Calculated properties

Within DFT (PBEsol), orthorhombic ordered Nb0.25Ta0.75Si (Pmmm) (at 5 gigapascals) is found to have a volume of 15 Å³/atom. Within DFT (PBE), BaNd2FeS5 (I4/mcm) is found to have a volume of 23 Å³/atom.